Calculated properties

1. indium, (001) slab, thickness of about 13 Å, with substitution of the outermost In by Pd: DFT-PBEsol (remark: doubtful) D(E) averaged from about 0.2 eV below to about 0.2 eV above EF 0.460 states/eV per atom
2. AlCu(110) surface (No. 123), 3.9 Å slab: DFT-PBEsol D(E) averaged from about 0.2 eV below to about 0.2 eV above EF 0.387 states/eV per atom
3. Sc₅N₄P(001) surface (No. 87), 9.5 Å slab: DFT-PBEsol (remark: doubtful) D(E) averaged from about 0.2 eV below to about 0.2 eV above EF 0.023 states/eV per atom
4. SbTaSe4 (Cm), sheet, 1 layer: DFT-r2SCAN D(E) averaged from about 0.2 eV below to about 0.2 eV above EF 0.278 states/eV per atom